First-principles data

r2SCAN gives Mo diffusion along the coincidence interface of Ru(0001) with Ta-terminated WC-type TaN(0001) (matched at 16:13 surface cells, rotated by 13.9°, TaN strained by 2.2% and 2.2%) (remark: this method missed its lab check; an idealized interface) an energy of substitutional Mo relative to the lowest-energy Mo configuration there of 0.00 eV.

r2SCAN gives Mo diffusion along the Σ3 (111)[1-10] symmetric tilt grain boundary in fcc Rh (remark: this method missed its lab check) an energy of substitutional Mo relative to the lowest-energy Mo configuration there of 0.00 eV and an energy of the Mo_Rh–V_Rh pair relative to the most stable Mo state there of 1.46 eV.

PBEsol predicts that Mo diffusion along the Σ7 (21-30)[0001] symmetric tilt grain boundary in hcp Ru (remark: the same calculation in r2SCAN missed its lab check) has an energy of substitutional Mo relative to the lowest-energy Mo configuration there of 0.00 eV, an energy of the Mo_Ru–V_Ru pair relative to the most stable Mo state there of 1.32 eV and an interstitial or interstitialcy Mo defect energy, with the most stable Mo state there as zero of 1.46 eV.